Computed values

| formula | space group | theory | elastic constant C44 [GPa] |
|---|---|---|---|
| InGa2Al2Sb5 | R3m | PET-MAD-S 1.6 (machine-learned potential) | 22.04 |